Computed values

[PBE0] RbHSe (P21/m): Debye temperature from elastic wave velocities = 131.4 K
[HSE] Na2Nb2Se3O (No. 156): E_form = -1.30 eV/atom